Computed values

## Cu2SiTe3 (Cc, #9), (010) slab, 6.2 Å thick film
DFT-r2SCAN results
work function: 5.2 eV

## La2ScGe2 (P4/mbm), (100) surface, 11.2 Å film
BEEF-vdW results
remark: doubtful: it includes the strain energy of another functional's geometry
surface energy: 1.2 J/m²

## Ag8Zn2Ga (C2/m), (110) surface, 7.8 Å film
DFT-HSE06 results
computed band gap: 0.0 eV

## Al3Zn3Zr2 (Pmmm, #47), Hf-on-Zr substitution, 1 of 8 replaced
HISS results
density of states within about 0.4 eV of the Fermi level: 0.232 states/eV per atom

## Al5Co6Ta (Cmmm, #65), neutral Al monovacancy (site 3 of 3), 36-atom simulation cell
DFT-PBEsol results
mean outward shift of the defect site's first shell of neighbours: -0.002 Å
largest shift of a host atom: 0.039 Å

## Zr6In2N (Fm-3m), (111) surface, 10.3 Å film
DFT-HSE06 results
remark: doubtful: it includes the strain energy of another functional's geometry
surface energy: 1.7 J/m²

## MgLaCu2Al (I-4m2), (100) surface, 8.3 Å film
r2SCAN+SOC results
work function: 3.4 eV

## B2BaBe2F2O6Zn (P-3, #147), N-on-O substitution, dopant: N, 5.56%
GW (G₀W₀@r2SCAN) results
remark: doubtful
computed widest gap near the Fermi level: 3.928 eV

## plutonium(III) bromide (Cmcm, #63), 2D sheet, 1L
rVV10 results
magnetic moment: 1.2 μB per atom

## orthorhombic triiron boride (Pnma, #62)
PET-OMat-S (machine-learned potential) results
formation energy: -0.2 eV per atom

## AgF2Na (R-3m, #166), Hg-on-Na substitution, 1 of 7 replaced
SevenNet-l3i5 (machine-learned potential) results
substitution energy: 3.9 eV

## Al8Cu2MoNb (P312, #149), neutral Al monovacancy (next to 6 Al, 3 Cu and 3 Nb), 36-atom host supercell, chemical potentials taken from the elemental phases
DFT-r2SCAN results
formation energy: 0.9 eV